Computed values

SevenNet-l3i5 (machine-learned potential) run on orthorhombic SrCaRh2Sn2 [Imma, orthorhombic] finished: bulk modulus = 30 GPa
PET-OMAD-S+D3(BJ) (machine-learned potential) run on orthorhombic InGa3Al2P6 [Pmm2, orthorhombic] finished: bulk modulus = 82 GPa
DFT-PBEsol run on BaSrIrGa [R3m] finished: bulk modulus = 24 GPa
DFT-PBEsol run on tetragonal RuPdP [P4/nmm, tetragonal] finished: bulk modulus = 182 GPa
DFT-PBEsol run on tetragonal Cd2Y6Ga3Si [I4mm, tetragonal] finished: bulk modulus = 70 GPa
DFT-PBEsol run on monoclinic ordered Cs1.25Rb0.75Te [Pm, monoclinic] finished: bulk modulus = 11 GPa
SevenNet-0 (machine-learned potential) run on CdAgCl3 [P-31m] finished: bulk modulus = 15 GPa
DFT-PBEsol run on tetragonal Cs2PbCl4Br2 [I4/mmm, tetragonal] finished: bulk modulus = 11 GPa
SevenNet-0 (machine-learned potential) run on Nb2V2CN3 [P2/m] finished: bulk modulus = 285 GPa
r2SCAN+rVV10 run on SnTiSe2Te2 [P2/m] finished: bulk modulus = 32 GPa
DFT-PBEsol run on rhombohedral CdAlPSe [R3m, rhombohedral] finished: bulk modulus = 68 GPa
DFT-PBEsol run on monoclinic InGaAl4P2As4 [Cm, monoclinic] finished: bulk modulus = 73 GPa
DFT-r2SCAN run on SrSe [P63/mmc] finished: bulk modulus = 44 GPa; vs experiment: SrSe (NaCl type, Fm-3m): bulk modulus 43 GPa (mean cation polyhedral modulus, equals crystal's by symmetry)
rVV10 run on monoclinic VPtSSe3 [Pm, monoclinic] finished: bulk modulus = 45 GPa
DFT-PBEsol run on orthorhombic ZnAsS [Pmn21, orthorhombic] finished: bulk modulus = 73 GPa
SevenNet-0 (machine-learned potential) run on rhombohedral Lu2ZnTiO6 [R-3, rhombohedral] finished: bulk modulus = 124 GPa